Calculated properties

- layered hexagonal (held flat) GaN with Zn on 12.5% of the cation sites and compensating vacancies on 4.17% of the N sites, stress-free, one quasi-random Ga42Zn6N46 cell: r2SCAN+rVV10 mean Bader charge on Ga atoms 1.69 e, mean Bader charge on Zn atoms 1.08 e, mean Bader charge on N atoms -1.69 e
- wurtzite-structure GaN containing 12.5 at.% zinc and 12.5 at.% silicon relative to total cations, unstressed, disorder represented by a single Ga36Zn6Si6N48 quasirandom cell: r2SCAN+rVV10 mean Bader charge on Ga atoms 1.67 e, mean Bader charge on Si atoms 3.14 e, mean Bader charge on Zn atoms 1.12 e, mean Bader charge on N atoms -1.79 e